Calculated properties

SrPd4SbAs2 in P4/mmm, #123 / r²SCAN / nearest neighbours (As–As) 2.53 Å / nearest neighbours (Pd–As) 2.54 Å / nearest neighbours (Pd–Sb) 2.68 Å / nearest neighbours (Sr–Pd) 3.35 Å
BaPd2P in I4_1/amd, #141 / r2SCAN+rVV10 / nearest neighbours (Pd–P) 2.32 Å / nearest neighbours (Ba–Pd) 3.46 Å